rhombohedral BaCs2O6P2 (R-3m) / r²SCAN / volume 19.2 Å³ per atom
orthorhombic AsNiSnSr (Cmcm) / r²SCAN / colour CIELAB (L*) 75 / colour CIELAB (a*) -2 / colour CIELAB (b*) 7 / colour CIELAB (C*) 7
Hf4RhAg (P4/mmm) / r²SCAN / shear modulus 60.3 GPa / Young's modulus 158 GPa / Poisson ratio 0.31 / density 13.1 g/cm³ / hydrostatic bulk modulus 136 GPa / universal anisotropy index 0.35
tetragonal Mn3Pd12Te (P4/mmm) / r²SCAN / sizes of spin moments (with spin-orbit coupling, Mn) 4.18 μB / net spin moment (with spin-orbit coupling) 14.93 μB per formula unit
tetragonal In7Pt2Y (I4/mmm) / r²SCAN / reflectance (450 nm) 67 % / reflectance (550 nm) 62 % / reflectance (633 nm) 60 % / reflectance (650 nm) 60 %
rhombohedral AlF6Ir (R-3) / HSE / calculated band gap 4.56 eV
monoclinic Cd2Rb2STe2 (C2/m) / r²SCAN / r2SCAN gap without the coupling 2.08 eV
CuV(PO4)2 (P21/m) / r²SCAN / elastic constant (C44) 48.5 GPa / elastic constant (C55) 48.3 GPa / elastic constant (C66) 24.0 GPa / elastic constant (C15) 10.7 GPa / elastic constant (C25) 6.8 GPa / elastic constant (C35) 28.7 GPa